DFT results

| crystal | space group | system | method | remark | result |
|---|---|---|---|---|---|
| RbAu3Se2 | P-3m1 | holes | HSE06 with spin–orbit coupling | - | S at carrier concentration 1e+18 cm⁻³ and T = 300 K 422 μV K⁻¹; S at carrier concentration 1e+19 cm⁻³ and T = 300 K 238 μV K⁻¹; S at carrier concentration 1e+20 cm⁻³ and T = 300 K 110 μV K⁻¹; S at carrier concentration 1e+21 cm⁻³ and T = 300 K 30 μV K⁻¹ |
| SnHgCu2Te2S2 | Fmm2 | negative charge carriers (e⁻) | HSE06 with spin–orbit coupling | - | S at carrier concentration 1e+18 cm⁻³ and T = 300 K -287 μV K⁻¹; S at carrier concentration 1e+19 cm⁻³ and T = 300 K -126 μV K⁻¹; S at carrier concentration 1e+20 cm⁻³ and T = 300 K -43 μV K⁻¹ |
| ordered W0.75Mo0.25Se2 | P-6m2 | free holes | HSE06 with spin–orbit coupling | - | S at carrier concentration 1e+18 cm⁻³ and T = 300 K 520 μV K⁻¹; S at carrier concentration 1e+19 cm⁻³ and T = 300 K 327 μV K⁻¹; S at carrier concentration 1e+20 cm⁻³ and T = 300 K 156 μV K⁻¹; S at carrier concentration 1e+21 cm⁻³ and T = 300 K 29 μV K⁻¹ |
| Nb2MgO6 | Pbcn | negative charge carriers (e⁻) | HSE06 with spin–orbit coupling | The electrons are so heavy that they may hop rather than move in bands, which the calculation assumes | S at carrier concentration 1e+18 cm⁻³ and T = 300 K -734 μV K⁻¹; S at carrier concentration 1e+19 cm⁻³ and T = 300 K -536 μV K⁻¹; S at carrier concentration 1e+20 cm⁻³ and T = 300 K -340 μV K⁻¹; S at carrier concentration 1e+21 cm⁻³ and T = 300 K -158 μV K⁻¹ |
| Ta2MgO6 | P321 | negative charge carriers (e⁻) | r2SCAN with spin–orbit coupling | - | S at carrier concentration 1e+18 cm⁻³ and T = 300 K -664 μV K⁻¹; S at carrier concentration 1e+19 cm⁻³ and T = 300 K -465 μV K⁻¹; S at carrier concentration 1e+20 cm⁻³ and T = 300 K -266 μV K⁻¹; S at carrier concentration 1e+21 cm⁻³ and T = 300 K -83 μV K⁻¹ |
| Ca2NH | Fd-3m | negative charge carriers (e⁻) | HSE06 with spin–orbit coupling | - | S at carrier concentration 1e+18 cm⁻³ and T = 300 K -528 μV K⁻¹; S at carrier concentration 1e+19 cm⁻³ and T = 300 K -332 μV K⁻¹; S at carrier concentration 1e+20 cm⁻³ and T = 300 K -150 μV K⁻¹; S at carrier concentration 1e+21 cm⁻³ and T = 300 K -48 μV K⁻¹ |
| ordered Hg0.5Cd0.5Se | Cm | free holes | r2SCAN with spin–orbit coupling | The undoped crystal's own electrons and holes change the coefficient by 10 μV/K or more up to 10¹⁹ per cm³ at 300 K, up to 10¹⁹ at 600 K and up to 10²⁰ at 900 K, and the second set's often at heavier doping and lower temperature too. Those values, of which some even have their sign reversed, hang on the gap, and on giving electrons and holes the same relaxation time. r2SCAN usually makes a gap too narrow. HSE06 gives these bands a gap of 0.54 eV | S at carrier concentration 1e+18 cm⁻³ and T = 300 K 71 μV K⁻¹; S at carrier concentration 1e+19 cm⁻³ and T = 300 K 288 μV K⁻¹; S at carrier concentration 1e+20 cm⁻³ and T = 300 K 129 μV K⁻¹; S at carrier concentration 1e+21 cm⁻³ and T = 300 K 51 μV K⁻¹ |
| Be2MgN2 | P-3m1 | free holes | r2SCAN with spin–orbit coupling | - | S at carrier concentration 1e+18 cm⁻³ and T = 300 K 606 μV K⁻¹; S at carrier concentration 1e+19 cm⁻³ and T = 300 K 408 μV K⁻¹; S at carrier concentration 1e+20 cm⁻³ and T = 300 K 217 μV K⁻¹; S at carrier concentration 1e+21 cm⁻³ and T = 300 K 67 μV K⁻¹ |
| PtBaF6 | R-3m | negative charge carriers (e⁻) | HSE06 with spin–orbit coupling | - | S at carrier concentration 1e+18 cm⁻³ and T = 300 K -699 μV K⁻¹; S at carrier concentration 1e+19 cm⁻³ and T = 300 K -503 μV K⁻¹; S at carrier concentration 1e+20 cm⁻³ and T = 300 K -322 μV K⁻¹; S at carrier concentration 1e+21 cm⁻³ and T = 300 K -185 μV K⁻¹ |
| rhombohedral perovskite GaLaO3 | - | free holes | r2SCAN with spin–orbit coupling | - | S at carrier concentration 1e+18 cm⁻³ and T = 300 K 750 μV K⁻¹; S at carrier concentration 1e+19 cm⁻³ and T = 300 K 552 μV K⁻¹; S at carrier concentration 1e+20 cm⁻³ and T = 300 K 354 μV K⁻¹; S at carrier concentration 1e+21 cm⁻³ and T = 300 K 166 μV K⁻¹ |
| Tl2SiSe3 | P-1 | holes | HSE06 with spin–orbit coupling | - | S at carrier concentration 1e+18 cm⁻³ and T = 300 K 537 μV K⁻¹; S at carrier concentration 1e+19 cm⁻³ and T = 300 K 341 μV K⁻¹; S at carrier concentration 1e+20 cm⁻³ and T = 300 K 160 μV K⁻¹; S at carrier concentration 1e+21 cm⁻³ and T = 300 K 50 μV K⁻¹ |
| In2ZnTe4 | I-4 | free holes | r2SCAN with spin–orbit coupling | - | S at carrier concentration 1e+18 cm⁻³ and T = 300 K 443 μV K⁻¹; S at carrier concentration 1e+19 cm⁻³ and T = 300 K 261 μV K⁻¹; S at carrier concentration 1e+20 cm⁻³ and T = 300 K 113 μV K⁻¹; S at carrier concentration 1e+21 cm⁻³ and T = 300 K 34 μV K⁻¹ |
| NiW2B2 | Immm | free holes | HSE06 with spin–orbit coupling | - | S at carrier concentration 1e+18 cm⁻³ and T = 300 K -6 μV K⁻¹; S at carrier concentration 1e+19 cm⁻³ and T = 300 K -4 μV K⁻¹; S at carrier concentration 1e+20 cm⁻³ and T = 300 K 8 μV K⁻¹; S at carrier concentration 1e+21 cm⁻³ and T = 300 K 51 μV K⁻¹ |
| Cs2YbCl4 | I4/mmm | holes | r2SCAN with spin–orbit coupling | The undoped crystal's own electrons and holes change the coefficient by 10 μV/K or more up to 10¹⁹ per cm³ at 300 K, up to 10²¹ at 600 K and up to 10²¹ at 900 K, and the second set's often at heavier doping and lower temperature too. Those values, of which some even have their sign reversed, hang on the gap, and on giving electrons and holes the same relaxation time. r2SCAN usually makes a gap too narrow. HSE06 gives these bands a gap of 2.19 eV; The holes are so heavy that they may hop rather than move in bands, which the calculation assumes | S at carrier concentration 1e+18 cm⁻³ and T = 300 K -462 μV K⁻¹; S at carrier concentration 1e+19 cm⁻³ and T = 300 K 456 μV K⁻¹; S at carrier concentration 1e+20 cm⁻³ and T = 300 K 448 μV K⁻¹; S at carrier concentration 1e+21 cm⁻³ and T = 300 K 251 μV K⁻¹ |
| In2ZnSe2S2 | P1 | negative charge carriers (e⁻) | r2SCAN with spin–orbit coupling | - | S at carrier concentration 1e+18 cm⁻³ and T = 300 K -279 μV K⁻¹; S at carrier concentration 1e+19 cm⁻³ and T = 300 K -110 μV K⁻¹; S at carrier concentration 1e+20 cm⁻³ and T = 300 K -30 μV K⁻¹ |
| LaNbO6Te | P-1 | negative charge carriers (e⁻) | r2SCAN with spin–orbit coupling | The electrons are so heavy that they may hop rather than move in bands, which the calculation assumes | S at carrier concentration 1e+18 cm⁻³ and T = 300 K -715 μV K⁻¹; S at carrier concentration 1e+19 cm⁻³ and T = 300 K -517 μV K⁻¹; S at carrier concentration 1e+20 cm⁻³ and T = 300 K -318 μV K⁻¹; S at carrier concentration 1e+21 cm⁻³ and T = 300 K -118 μV K⁻¹ |
| InZn4As3 | R-3m | free holes | HSE06 with spin–orbit coupling | - | S at carrier concentration 1e+18 cm⁻³ and T = 300 K -6 μV K⁻¹; S at carrier concentration 1e+19 cm⁻³ and T = 300 K -6 μV K⁻¹; S at carrier concentration 1e+20 cm⁻³ and T = 300 K -5 μV K⁻¹; S at carrier concentration 1e+21 cm⁻³ and T = 300 K 4 μV K⁻¹ |
| PtCs2Cl4 | P4/mmm | negative charge carriers (e⁻) | r2SCAN with spin–orbit coupling | - | S at carrier concentration 1e+18 cm⁻³ and T = 300 K -603 μV K⁻¹; S at carrier concentration 1e+19 cm⁻³ and T = 300 K -405 μV K⁻¹; S at carrier concentration 1e+20 cm⁻³ and T = 300 K -214 μV K⁻¹; S at carrier concentration 1e+21 cm⁻³ and T = 300 K -51 μV K⁻¹ |
| chalcopyrite BeGeP2 | - | negative charge carriers (e⁻) | HSE06 with spin–orbit coupling | - | S at carrier concentration 1e+18 cm⁻³ and T = 300 K -436 μV K⁻¹; S at carrier concentration 1e+19 cm⁻³ and T = 300 K -246 μV K⁻¹; S at carrier concentration 1e+20 cm⁻³ and T = 300 K -103 μV K⁻¹; S at carrier concentration 1e+21 cm⁻³ and T = 300 K -41 μV K⁻¹ |
| W2ScYN6 | C2/c | free holes | r2SCAN with spin–orbit coupling | - | S at carrier concentration 1e+18 cm⁻³ and T = 300 K 557 μV K⁻¹; S at carrier concentration 1e+19 cm⁻³ and T = 300 K 360 μV K⁻¹; S at carrier concentration 1e+20 cm⁻³ and T = 300 K 177 μV K⁻¹; S at carrier concentration 1e+21 cm⁻³ and T = 300 K 59 μV K⁻¹ |
| ZnY2BaO5 | Pnma | free holes | HSE06 with spin–orbit coupling | - | S at carrier concentration 1e+18 cm⁻³ and T = 300 K 578 μV K⁻¹; S at carrier concentration 1e+19 cm⁻³ and T = 300 K 382 μV K⁻¹; S at carrier concentration 1e+20 cm⁻³ and T = 300 K 198 μV K⁻¹; S at carrier concentration 1e+21 cm⁻³ and T = 300 K 57 μV K⁻¹ |
| ScAgSrTe3 | P21/m | negative charge carriers (e⁻) | r2SCAN with spin–orbit coupling | The undoped crystal's own electrons and holes change the coefficient by 10 μV/K or more up to 10¹⁸ per cm³ at 600 K and up to 10¹⁹ at 900 K, and the second set's often at heavier doping and lower temperature too. Those values hang on the gap, and on giving electrons and holes the same relaxation time. r2SCAN usually makes a gap too narrow. HSE06 gives these bands a gap of 0.81 eV | S at carrier concentration 1e+18 cm⁻³ and T = 300 K -450 μV K⁻¹; S at carrier concentration 1e+19 cm⁻³ and T = 300 K -257 μV K⁻¹; S at carrier concentration 1e+20 cm⁻³ and T = 300 K -94 μV K⁻¹; S at carrier concentration 1e+21 cm⁻³ and T = 300 K -22 μV K⁻¹ |
| ScNaS2 | R-3m | negative charge carriers (e⁻) | r2SCAN with spin–orbit coupling | - | S at carrier concentration 1e+18 cm⁻³ and T = 300 K -580 μV K⁻¹; S at carrier concentration 1e+19 cm⁻³ and T = 300 K -383 μV K⁻¹; S at carrier concentration 1e+20 cm⁻³ and T = 300 K -195 μV K⁻¹; S at carrier concentration 1e+21 cm⁻³ and T = 300 K -61 μV K⁻¹ |
| cubic CaF2 | - | negative charge carriers (e⁻) | HSE06 with spin–orbit coupling | - | S at carrier concentration 1e+18 cm⁻³ and T = 300 K -417 μV K⁻¹; S at carrier concentration 1e+19 cm⁻³ and T = 300 K -226 μV K⁻¹; S at carrier concentration 1e+20 cm⁻³ and T = 300 K -75 μV K⁻¹ |
| Ni4Ti2ZrSb4 | I-42m | negative charge carriers (e⁻) | r2SCAN with spin–orbit coupling | The undoped crystal's own electrons and holes change the coefficient by 10 μV/K or more up to 10¹⁸ per cm³ at 600 K and up to 10¹⁹ at 900 K, and the second set's often at heavier doping and lower temperature too. Those values hang on the gap, and on giving electrons and holes the same relaxation time. HSE06 gives these bands a gap of 0.92 eV | S at carrier concentration 1e+18 cm⁻³ and T = 300 K -600 μV K⁻¹; S at carrier concentration 1e+19 cm⁻³ and T = 300 K -403 μV K⁻¹; S at carrier concentration 1e+20 cm⁻³ and T = 300 K -214 μV K⁻¹; S at carrier concentration 1e+21 cm⁻³ and T = 300 K -67 μV K⁻¹ |
| SnPbTe2 | P4/mmm | negative charge carriers (e⁻) | HSE06 with spin–orbit coupling | - | S at carrier concentration 1e+18 cm⁻³ and T = 300 K -49 μV K⁻¹; S at carrier concentration 1e+19 cm⁻³ and T = 300 K -127 μV K⁻¹; S at carrier concentration 1e+20 cm⁻³ and T = 300 K -32 μV K⁻¹ |
| AgRb2AsS4 | P-1 | free holes | HSE06 with spin–orbit coupling | - | S at carrier concentration 1e+18 cm⁻³ and T = 300 K 644 μV K⁻¹; S at carrier concentration 1e+19 cm⁻³ and T = 300 K 446 μV K⁻¹; S at carrier concentration 1e+20 cm⁻³ and T = 300 K 255 μV K⁻¹; S at carrier concentration 1e+21 cm⁻³ and T = 300 K 99 μV K⁻¹ |
| SnAgAsTe3 | P21/m | free holes | HSE06 with spin–orbit coupling | - | S at carrier concentration 1e+18 cm⁻³ and T = 300 K 525 μV K⁻¹; S at carrier concentration 1e+19 cm⁻³ and T = 300 K 331 μV K⁻¹; S at carrier concentration 1e+20 cm⁻³ and T = 300 K 162 μV K⁻¹; S at carrier concentration 1e+21 cm⁻³ and T = 300 K 23 μV K⁻¹ |
| ZnGeO3 | Pnma | free holes | r2SCAN with spin–orbit coupling | - | S at carrier concentration 1e+18 cm⁻³ and T = 300 K 722 μV K⁻¹; S at carrier concentration 1e+19 cm⁻³ and T = 300 K 524 μV K⁻¹; S at carrier concentration 1e+20 cm⁻³ and T = 300 K 330 μV K⁻¹; S at carrier concentration 1e+21 cm⁻³ and T = 300 K 155 μV K⁻¹ |
| SnCaBa2Se4 | P2/m | negative charge carriers (e⁻) | r2SCAN with spin–orbit coupling | - | S at carrier concentration 1e+18 cm⁻³ and T = 300 K -494 μV K⁻¹; S at carrier concentration 1e+19 cm⁻³ and T = 300 K -301 μV K⁻¹; S at carrier concentration 1e+20 cm⁻³ and T = 300 K -133 μV K⁻¹; S at carrier concentration 1e+21 cm⁻³ and T = 300 K -39 μV K⁻¹ |
| Ag2HgGeS4 | Pc | electrons | HSE06 with spin–orbit coupling | - | S at carrier concentration 1e+18 cm⁻³ and T = 300 K -267 μV K⁻¹; S at carrier concentration 1e+19 cm⁻³ and T = 300 K -103 μV K⁻¹; S at carrier concentration 1e+20 cm⁻³ and T = 300 K -28 μV K⁻¹ |
| In4GeSb2Te | I-42m | negative charge carriers (e⁻) | HSE06 with spin–orbit coupling | - | S at carrier concentration 1e+18 cm⁻³ and T = 300 K -82 μV K⁻¹; S at carrier concentration 1e+19 cm⁻³ and T = 300 K -32 μV K⁻¹ |